Computed values

a single Ru adatom on Cu(100) with Si in a quarter of its top layer / DFT-PBEsol (remark: not checked against measurements; the adatom is metastable, as it's lower once it enters or rearranges the surface; functionals disagree on its spin; the added element's arrangement is assumed) / E_d (hopping, easiest direction) 1.633 eV / activation barrier for atomic exchange between the adatom and the surface layer 0.124 eV